DFT results

amorphous InGaZnO4 with 6.9 OH per nm², reaction O-[C3H9Si]* + HfCl4 → O-HfCl3* + [C3H9Si]Cl at a full inhibitor layer of (dimethylamino)trimethylsilane (bound by SiMe3(NMe2) + H* → SiC3H9* + C2H7N; 3.4 per nm²), less one molecule per cell,, 1.16 nm² cell
functional: r²SCAN+rVV10
remark: one patch of a glass that a learned potential made; the slab has a lower form
TS bond length of the reacting Si–Cl pair: 2.47 Å
TS bond length of the reacting Hf–O pair: 2.11 Å
TS bond length of the reacting Si–O pair: 2.38 Å
TS bond length of the reacting Hf–Cl pair: 2.59 Å

H/Ru(0001) (1 ML, fcc hollow), C atom (in C9H24NO3Si, which has no bond to the surface; bonded to 2 H, O and C; 3.9 Å above the adsorbate-free surface's top heavy atom) of reacted (3-aminopropyl)triethoxysilane (turned into C9H24NO3Si (with H from the slab, with no bond to the surface)), coverage 0.63 × 10¹⁴ cm⁻²
functional: PBEsol ΔSCF on r²SCAN+rVV10 geometries
remark: its lab check passed, but had no case like this; other products may be lower; the hole is probably overscreened in this small cell
C 1s core-electron binding energy (CEBE) from EF on a scale anchored to one measured line: 286.60 eV

gaseous C6F6, name: hexafluorobenzene
functional: ωB97M-V//ωB97X-D3(BJ)
C 2p contribution to the hole orbital after ionisation without geometry relaxation: 72 %
F 2p contribution to the hole orbital after ionisation without geometry relaxation: 24 %
proportion of the orbital vacated on vertical ionisation lying outside the occupied shells of the free atoms: 5 %
root-mean-square radius of the orbital emptied on vertical ionisation: 1.9 Å

the reaction MoF5* + H* → MoF4* + HF* on Si-terminated tetragonal MoSi2(112)
functional: rev-vdW-DF2
remark: this method puts whole depositions too far uphill
ΔrE for separately adsorbed species: 1.02 eV

reaction NiCp(NO)* → Ni(NO)* + (Cp)* on Ni/Si-terminated NiSi(111)
functional: rev-vdW-DF2
remark: this method puts whole depositions too far uphill
ΔrE for separately adsorbed species: -0.54 eV

gaseous ZnO, name: zinc monoxide
functional: binary-encounter-Bethe (BEB) theory on Hartree-Fock orbitals with an ωB97M-V threshold
remark: not checked against measurements; its ionization threshold is unsure; spin-contaminated
maximum total electron ionization cross section σ_max: 4.35 Å²
electron ionization (EI) cross-section peak energy: 90 eV

e + Ir(CO)(PH3) → CO + Ir(PH3)+ + 2e (dissociative ionization, gas phase)
functional: CCSD(T)//ωB97X-D3(BJ)
remark: not checked against measurements
thermochemical threshold Eth(0 K): 9.79 eV

amorphous ZrO2 between TiN(001) electrodes, O atom (bonded to 3 Zr at 2.06 to 2.21 Å; 4.3 Å into the amorphous ZrO2 from the electrode's outer plane) in a stack
functional: r²SCAN ΔSCF
remark: atoms' shifts narrowly missed their lab check; one small model of the interface; the stack has a lower, rebuilt form; the oxide's binding energies are probably too high
BE(O 1s) from the Fermi level after calibration against a single measured line: 530.97 eV